First-principles data

compound  space group  case  method  median mean free path (MFP) of heat-conducting phonons [nm]  median phonon group velocity (heat-carrying modes) [km/s]  median heat-carrier lifetime [ps]
half-Heusler HfRhSb  -  300 K  r2SCAN  47  2.4  20
spinel Co3S4  -  300 K  r2SCAN  170  3.5  40
LaGaOS2  Pca2_1  300 K  r2SCAN  43  2.4  17
MgSiF6  R-3  at 600 K  r2SCAN  9.5  3.2  2.8
CsLa2CuSe4  Cmcm  at 300 K  r2SCAN+rVV10  31  1.8  16
SrCaLaSbO6  Pc  600 K  r2SCAN  23  3.2  5.2
Ca2In2S5  P-3m1  at 300 K  r2SCAN+rVV10  41  2.2  19
VMoF6  R-3  600 K  r2SCAN+U  12  3.5  3.4
KLi3B4O8  R-3  at 300 K  r2SCAN  32  3.6  6.6
InGeSe3  P-31m  600 K  r2SCAN+rVV10  24  2.3  8.6
CaMg14NiO16  Pmmm  300 K  r2SCAN+U  190  5.8  35
YBO3  Cmcm  600 K  r2SCAN  24  4.2  5.1
FeIn2Se4  I-42m  300 K  r2SCAN+rVV10  70  1.7  36
normal spinel Mg2SnO4  -  300 K  r2SCAN  140  4.1  29
BTe  R-3m  600 K  r2SCAN+rVV10  67  2.4  24
Lu2WO6  P2/c  300 K  r2SCAN  52  2.7  16
TiMnRhGe  F-43m  600 K  r2SCAN  13  3.0  4.5
CaMg2BiAs  P3m1  600 K  r2SCAN+rVV10  22  2.1  11
AuSiP  R3m  at 600 K  r2SCAN  19  3.6  5.8
Cs3AlTe3  P2_1/c  300 K  r2SCAN+rVV10  6.9  1.0  5.3
MnMo2O8  P-1  600 K  r2SCAN+U+rVV10  22  3.2  6.1
ScSi4B18C  C2/m  at 300 K  r2SCAN  99  5.6  19
KGe3As3  Pnma  600 K  r2SCAN+rVV10  10  1.7  5.1
Sr2VN3  C2/c  at 600 K  r2SCAN  1.1  2.5  0.72